DFT results

clean Mo(100) + 2.5 Cl/nm², recoil ejection of MoCl from the surface, outward-normal kick to the whole MoCl group incl. shared ligands, 9 Mo-Mo and 1 Cl-Mo bonds to the surface, Mo 2.12 Å below the highest atom, 0.79 nm² cell, 0 K, single trajectory at 8.093 eV recoil / r²SCAN molecular dynamics / kinetic energy of the MoCl centre-of-mass motion normal to the surface after 15.98 fs: 6.75 eV / kinetic energy of the MoCl centre-of-mass motion normal to the surface after 33.83 fs: 4.95 eV / kinetic energy of the MoCl centre-of-mass motion normal to the surface after 54.13 fs: 3.63 eV / kinetic energy of the MoCl centre-of-mass motion normal to the surface after 77.26 fs: 2.64 eV / kinetic energy of the MoCl centre-of-mass motion normal to the surface after 102.59 fs: 1.92 eV / kinetic energy of the MoCl centre-of-mass motion normal to the surface after 137.41 fs: 1.26 eV